First-principles data

HSE06 run on ordered LaSe0.75S0.25 [Cmmm, #65] finished: computed bandgap energy = 0.00 eV
r²SCAN run on CuInTh [F-43m, #216] finished: imaginary part of the interband dielectric function at 0.5 eV = 32, imaginary part of the interband dielectric function at 0.75 eV = 27, imaginary part of the interband dielectric function at 1 eV = 24, imaginary part of the interband dielectric function at 1.25 eV = 23, imaginary part of the interband dielectric function at 1.5 eV = 26, imaginary part of the interband dielectric function at 2 eV = 18
r²SCAN+rVV10 run on Ba2InSe5Y [Cmc21, #36] finished: mean Bader charge on barium atoms = 1.46 e, mean Bader charge on yttrium atoms = 1.96 e, mean Bader charge on indium atoms = 1.10 e, mean Bader charge on selenium atoms = -1.19 e
r²SCAN run on BaPt2Al [Pmmn] finished: optical reflectivity R at 450 nm = 48 %, optical reflectivity R at 550 nm = 52 %, optical reflectivity R at 633 nm = 59 %, optical reflectivity R at 650 nm = 59 %